{"formula": "Sr₅Cd₃Sb₃F₇", "sg": "#143", "xc": "HSE06 hybrid DFT", "hole Fermi surface complexity factor (HSE06)": 3.1, "HSE06 hole effective mass along the lightest direction [m_0]": 0.20, "smallest HSE06 direct gap between the top two valence bands near the band edge [eV]": 0.37, "assured N_v*K* for holes (HSE06)": 3.1, "assured valence-band density of states effective mass at the HSE06 level [m_0]": 0.63}
{"formula": "CaCdAsF", "sg": "#129", "xc": "HSE06 hybrid DFT", "hole Fermi surface complexity factor (HSE06)": 3.8, "HSE06 hole effective mass along the lightest direction [m_0]": 0.40, "smallest HSE06 direct gap between the top two valence bands near the band edge [eV]": 0.16, "assured N_v*K* for holes (HSE06)": 3.2, "assured valence-band density of states effective mass at the HSE06 level [m_0]": 1.30}
{"formula": "Sr₃Cd₂Sb₂F₄", "sg": "#139", "xc": "HSE06 hybrid DFT", "hole Fermi surface complexity factor (HSE06)": 3.5, "HSE06 hole effective mass along the lightest direction [m_0]": 0.24, "smallest HSE06 direct gap between the top two valence bands near the band edge [eV]": 0.40, "assured N_v*K* for holes (HSE06)": 3.5, "assured valence-band density of states effective mass at the HSE06 level [m_0]": 0.83}